HISS predicts that an N dangling bond (back-bonded to two Si) near the SiO2/Si3N4 interface (within non-crystalline Si3N4, 6.0 Å from interface no. 2) (remark: one site in one model; the glass itself may hold the carrier; the same calculation in HSE06 missed its lab check) has a thermodynamic transition level ε(+1/0) relative to the valence band maximum of amorphous Si3N4 of 0.50 eV.